First-principles data

| compound | space group | functional | mean interband ε2 from 800 to 2500 nm |
|---|---|---|---|
| Sr3Au4P2 | C2/m | DFT (r2SCAN) | 3.7 |